Task: estimate the AM05 result for a neutral Zn monovacancy (site 3 of 3) in ordered ZnS$_{0.6}$Te$_{0.4}$ (C2) (vs. pure elements, 40 atoms/cell) (remark: doubtful: it includes the strain energy of another functional's geometry).
Answer: formation energy 2.25 eV

Task: estimate the PET-OMat-S+D3(BJ) (machine-learned potential) result for Cd$_{3}$Br$_{4}$Cl$_{2}$ (P$\bar{1}$).
Answer: lowest optical phonon at the zone centre (negative if imaginary) 40.17 cm⁻¹

Task: estimate the GFN1-xTB (tight binding) result for a substitutional Sb impurity at the Se site (next to 3 Nb) in MoNbSe$_{4}$ (P$\bar{6}$m2) (sublattice concentration 1/16).
Answer: density of states within about 0.4 eV of the Fermi level 0.644 states/eV per atom

Task: estimate the r²SCAN+D3(BJ) result for a (1 1 0) slab of cubic boron monoarsenide (F$\bar{4}$3m) (11.8 Å thick layer).
Answer: ionization potential 5.33 eV

Q: What does PBEsol0 give for a neutral O monovacancy (site 1 of 8) in VTiHf$_{2}$O$_{8}$ (Pm) (cell size N$_{atoms}$ = 24)?
A: The calculated gap between filled and empty levels is 1.724 eV, the net spin moment of the cell is 2 μB and the largest spin moment on one atom is 0.741 μB.

Q: What does GGA-PBE give for HfZr2N3 (Immm)?
A: The density of states within about 0.2 eV of the Fermi level is 0.328 states/eV per atom, the shear modulus (Hill average) is 151.8 GPa, the Young's modulus (Hill average) is 380.1 GPa, the Poisson's ratio (Hill average) is 0.252, the longitudinal speed of sound in a polycrystal is 7.013 km/s and the transverse speed of sound in a polycrystal is 4.040 km/s.

Q: What does r2SCAN meta-GGA give for the (11-20) surface of Al3NPAs (P3m1) (5.5 Å film)?
A: The electron affinity is 4.46 eV.

Q: What does PBE+D3(BJ) give for a substitutional Cl impurity at the Se site (site 3 of 3) in ordered In$_{0.25}$Ga$_{0.75}$Se$_{0.75}$S$_{0.25}$ (P3m1) (16.7% Cl substitution)?
A: The mean distance from the doped site to its 3 nearest neighbours is 2.648 Å and the change in volume per atom is -1.816 %.

Task: estimate the r2SCAN meta-GGA result for VNbCO (R3m).
Answer: density of states within about 0.4 eV of the Fermi level 0.448 states/eV per atom

Q: What does GGA-PBE give for InNi$_{2}$Zr$_{2}$ (P4/mbm)?
A: The calculated band gap is 0.00 eV.

Q: What does HSE06@PBE give for a neutral Si monovacancy in GeSi$_{2}$O$_{6}$ (C2) (cell size N$_{atoms}$ = 36)?
A: The calculated widest gap near the Fermi level is 2.624 eV, the calculated gap between filled and empty levels is 1.983 eV, the net spin moment of the cell is 4 μB and the largest spin moment on one atom is 0.607 μB.

Task: estimate the PBE+D3(BJ) result for a neutral Cd monovacancy (site 4 of 4) in ordered Mg$_{0.2}$Cd$_{0.8}$S$_{0.2}$Te$_{0.8}$ (Cm) (vs. pure elements, 30 atoms/cell) (remark: doubtful: it includes the strain energy of another functional's geometry).
Answer: formation energy 2.87 eV

Task: estimate the PBE+D3(BJ) result for a (0 0 1) slab of rock-salt indium(III) arsenide (11.3 Å thick layer).
Answer: density of states within about 0.2 eV of the Fermi level 0.497 states/eV per atom

Q: What does GGA-PBE give for a (1 0 0) slab of PtZrGe$_{2}$ (Pmn2$_{1}$) (6.2 Å thick layer)?
A: The mean distance to the nearest neighbour is 2.657 Å, the distance between the film's outermost nuclei is 4.581 Å and the shortest distance between two atoms is 2.576 Å.

Q: What does GFN1-xTB (tight binding) give for ordered Sn$_{0.25}$Ge$_{0.375}$Si$_{0.375}$ (P3m1)?
A: The elastic constant C44 is 23.24 GPa, the Poisson's ratio (Hill average) is 0.319 and the Vickers hardness (empirical estimate) is 4.278 GPa.

Q: What does PBE+D3 give for a two-dimensional structure of ZnSn$_{2}$O$_{3}$ (P2$_{1}$/m) (2 monolayers)?
A: The electron affinity is 3.01 eV.

Task: estimate the rev-vdW-DF2 result for a neutral Si-on-C antisite defect in Si$_{2}$CGe (P3m1) (vs. pure elements, 36 atoms/cell) (remark: doubtful: it includes the strain energy of another functional's geometry).
Answer: formation energy -0.70 eV

Task: estimate the GGA-PBE result for a neutral Nb monovacancy (site 2 of 3) in Nb$_{6}$TaP$_{7}$ (P$\bar{6}$m2) (cell size N$_{atoms}$ = 42).
Answer: mean outward shift of the defect site's first shell of neighbours -0.005 Å and largest shift of a host atom 0.054 Å

Task: estimate the r²SCAN+D3(BJ) result for La2AlGaO6 (C2/m).
Answer: volume 11.2 Å³ per atom

Task: estimate the r2SCAN meta-GGA result for a (10$\bar{1}$0) slab of NiRu (R$\bar{3}$m) (3.8 Å thick layer) (remark: doubtful: it includes the strain energy of another functional's geometry).
Answer: surface energy 2.81 J/m²

Q: What does vdW-DF-cx give for a (11$\bar{2}$0) slab of ordered Cs$_{0.5}$Rb$_{0.5}$Cl$_{0.5}$I$_{0.5}$ (R3m) (5.1 Å thick layer) (remark: doubtful: it includes the strain energy of another functional's geometry)?
A: The surface energy is 0.23 J/m².

Task: estimate the RPBE result for a neutral native C interstitial in Ga$_{4}$C$_{3}$ (R$\bar{3}$m) (Ga-rich limit, 28-atom supercell) (remark: doubtful: it includes the strain energy of another functional's geometry).
Answer: formation energy 2.85 eV

Task: estimate the GGA-PBEsol result for ordered Ba$_{0.5}$Sr$_{0.5}$TiO$_{3}$ (Cm).
Answer: lattice constant a 5.578 Å, lattice constant b 5.569 Å and lattice constant c 7.874 Å

Task: estimate the GGA-PBEsol result for a (1 0 0) slab of SnMnCu$_{2}$ (Ama2) (6.4 Å thick layer) (remark: not the ground state).
Answer: mean distance to the nearest neighbour 2.621 Å, distance between the film's outermost nuclei 4.725 Å and shortest distance between two atoms 2.562 Å

Q: What does r2SCAN meta-GGA give for a (1 0 1) slab of Pb$_{2}$Rh (I4/mcm) (11.2 Å thick layer) (remark: doubtful: it includes the strain energy of another functional's geometry)?
A: The surface energy is 0.61 J/m².

Q: What does SevenNet-l3i5 (machine-learned potential) give for ordered SnSe$_{1.25}$S$_{0.75}$ (Cm)?
A: The shear modulus (Hill average) is 15.09 GPa, the Young's modulus (Hill average) is 38.74 GPa, the highest zone-centre vibration of the computed cell is 278.5 cm⁻¹, the energy of mixing from SnS2 and SnSe2 in the Fd-3m structure is 6.679 meV/atom, the Poisson's ratio (Hill average) is 0.284 and the longitudinal speed of sound in a polycrystal is 3.178 km/s.

Q: What does PET-OMAD-S (machine-learned potential) give for PbSnCs$_{4}$Cl$_{12}$ (P4/mmm)?
A: The volume is 31.2 Å³ per atom.

Task: estimate the GGA-PBE result for Zn substituting for Al (site 1 of 3) in GaAl3B2As6 (Cm) (1 in 9).
Answer: lattice constant a 12.86 Å, lattice constant b 3.787 Å, lattice constant c 11.01 Å, mean distance from the doped site to its 4 nearest neighbours 2.407 Å and change in volume per atom -0.425 %

Task: estimate the GGA-PBE result for the (100) surface of Ni3Pd (Pmmn) (4.2 Å film).
Answer: density of states within about 0.2 eV of the Fermi level 1.870 states/eV per atom, spin polarisation near the Fermi level -78.96 % and largest spin moment on one atom 0.762 μB

Q: What does r2SCAN meta-GGA give for a (1 0 0) slab of silver indium diselenide (P4/nmm) (7.9 Å thick layer)?
A: The electron affinity is 4.66 eV.

Task: estimate the HSE06@PBE result for the (11-20) surface of In2AlP3 (P3m1) (8.1 Å film).
Answer: electron affinity 3.79 eV

Q: What does rVV10 give for a two-dimensional structure of ordered InSe$_{0.5}$S$_{0.5}$ (P6$_{3}$mc) (1 ML) (remark: doubtful)?
A: The ionization potential is 6.41 eV.